With ωB97X-D3(BJ), we obtain for gaseous WCl3Br2 (name: dibromotrichlorotungsten) a smallest Cl–W–Cl bond angle of 92 deg and a maximum bond angle θ(Cl-W-Cl) of 175 deg.

With ωB97X-D3(BJ), we obtain for gaseous WOCl4(C2H4) (name: tetrachloro(ethylene)oxotungsten) a smallest Cl–W–Cl bond angle of 88 deg, a maximum bond angle θ(Cl-W-Cl) of 163 deg, a smallest Cl–W–O valence angle of 98 deg and a maximum Cl–W–O valence angle of 102 deg.